DFT results

We ran DFT (r2SCAN) on In3P2As (I-4m2) (+1.6% biaxial strain in the (100) plane, other dimensions held) and found that its mean distance to the nearest neighbour is 2.601 Å, its shortest distance from As to its first shell of neighbours is 2.647 Å and its longest distance from As to its first shell of neighbours is 2.657 Å.